DFT results

compound  system  functional  remark  result
clean Mo(110)  reaction [C5H4N]* + Mo(CO)6 → [C5H4N]Mo(CO)5* + CO at a full inhibitor layer of pyridine (bound by pyridine → C5H4N* + ½ H2; 4.6 per nm²), 1.54 nm² of surface per supercell  rev-vdW-DF2//r²SCAN+rVV10  not checked against measurements  ΔE<sub>rxn</sub> (separated reactants → adsorbed products) 1.28 eV; reaction energy between isolated reactants and isolated products 1.87 eV
the reaction cyclo[C(CH3)(O)CHCHCHCH]* → (MeCp)* + O* on Rh(111)  -  rev-vdW-DF2  not checked against measurements  reaction energy with each species adsorbed separately -0.93 eV